Formula & Symmetry & Method & Offset of the smallest direct gap above the band gap calculated with PBEsol-1/2 [eV] \\
\hline
Ba2SiS4 & Pnma & PBEsol-1/2 & 0.00 \\